[optB88-vdW//rev-vdW-DF2] cyclo[C(CH3)(SiI3)CHCHCHCH]* → cyclo[C(CH3)(SiI2)CHCHCHCH]* + I* over Si-terminated HfSi(210) in the b < c < a axis setting (remark: not checked against measurements; an adsorbate has partly split): energy of reaction with all species adsorbed separately = -1.64 eV
[r2SCAN on r2SCAN+rVV10 geometries] amorphous La2Si2O7, reaction Si-O + CH3OH → Si-OCH3 + H-O of one molecule with one Si-O bond, at one 1.66 Å bond picked as typical, with the attacked Si bonded to 4 O, and the leaving O to 2 Si at an angle of 118° to the bond (remark: the same calculation in r2SCAN+rVV10 missed its lab check on reaction energies; a learned potential made the glass; other bonds change too; the search is unsure in glasses with a metal): Δ_rE relative to the infinitely separated molecule and glass, negative if exoergic = 1.45 eV
[rev-vdW-DF2] the reaction CO* → C* + O* on Si-terminated tetragonal WSi2(112) precovered with 14.5 Si per nm², 1.24 nm² cell (remark: not checked against measurements; the surface itself rearranges; the layer rearranges into a lower form than its reference; an adsorbed state may be short-lived; the search may have missed a lower arrangement of the layer): energy of reaction with all species adsorbed separately = -2.23 eV
[r2SCAN+rVV10//rev-vdW-DF2] the reaction Al(Me-amd)I* → Al(Me-amd)* + I* on Al-terminated NiAl(100), Me-amd: N,N'-dimethylacetamidinate (remark: this method puts whole depositions too far uphill): energy of reaction with all species adsorbed separately = -0.21 eV
[optB88-vdW//rev-vdW-DF2] AlH(CH3)2* dissociation to AlH(CH3)* + CH3* on Rh-precovered RhAl(110) (Al/Rh termination, 15.8 Rh adatoms nm⁻²), 1.01 nm² cell (remark: this method puts whole depositions too far uphill; a bond is so stretched that an adsorbate may be little more than its pieces; a pose with a barely broken bond is lower; an adsorbed state may be short-lived; it may split as it lands): energy of reaction with all species adsorbed separately = -0.31 eV
[RPBE//rev-vdW-DF2] reaction SiH3CH3* → CH3* + SiH3* on Si-terminated IrSi(011) (axes b < a < c) precovered with 8.9 CH3 per nm², 1.57 nm² cell (remark: not checked against measurements; the layer rearranges into a lower form than its reference; the layer has a lower arrangement that the search missed): energy of reaction with all species adsorbed separately = 1.64 eV
[rev-vdW-DF2] the reaction MoO2I* → MoOI* + O* on Mo(110) precovered with 6.2 O per nm², 1.12 nm² cell (remark: this method puts whole depositions too far uphill; the layer rearranges into a higher form than its reference, and a lower one may exist): energy of reaction with all species adsorbed separately = -0.53 eV
[r2SCAN+rVV10] GeSe2 (amorphous), reaction Ge-Se + HF → Ge-F + H-Se of one molecule with one Ge-Se bond, at one 2.44 Å bond picked for a low transition state, with the attacked Ge bonded to 2 Se, and the leaving Se to 2 Ge at an angle of 94° to the bond (remark: this method missed its lab check on reaction energies; a learned potential made the glass; the attacked bond doesn't fully break): Δ_rE relative to the infinitely separated molecule and glass, negative if exoergic = 0.06 eV
[RPBE//rev-vdW-DF2] the reaction Al(hfac)I2* → AlI2* + hfac* on Al/Cu-terminated θ-CuAl2(101), hfac: hexafluoroacetylacetonate (remark: this method puts whole depositions too far uphill; the surface itself rearranges): energy of reaction with all species adsorbed separately = 0.50 eV
[r2SCAN+rVV10//rev-vdW-DF2] reaction acac* → CH3CCHC(CH3)O* + O* on Al/Cu-terminated η2-CuAl(001) (axes b < c < a), acac: acetylacetonate (remark: not checked against measurements): energy of reaction with all species adsorbed separately = -0.32 eV
[r2SCAN+rVV10] H/Ge(110) surface, H-covered everywhere but the reaction site, reaction SnCl3* + H* → SnCl2* + HCl(g) (elimination from an adsorbed fragment; the group's Cl leaves with the other site's H) at two bonded surface atoms (Ge-SnCl3 and Ge-H), 1.36 nm² cell (remark: not checked against measurements; the path's product lies well above the lowest): ΔE_rxn (separated products) = 2.05 eV
[rev-vdW-DF2] cyclo[CCH(O)CH2CH2CCHCHCH]* → CHCHCCH(O)CH2CH2CCH* on Rh(100) (remark: not checked against measurements): energy of reaction with all species adsorbed separately = -0.51 eV